Crystal	Space group	System	Functional	Result
K6Ti2O7	P2_1/c	-	HSE06	energy of formation -2.28 eV per atom
Zn2SiS4	I-4	temperature: 600, bands: hse06, carriers: holes, doping: 19	strained cells' stresses (r2SCAN)	longitudinal modulus, as AMSET was given it 97 GPa
Ca3Ac2Si4	P2_1/c	-	HSE06	theoretical least direct gap 0.54 eV
Ca4Ir6O19	I23	-	r²SCAN	energy of formation -1.52 eV per atom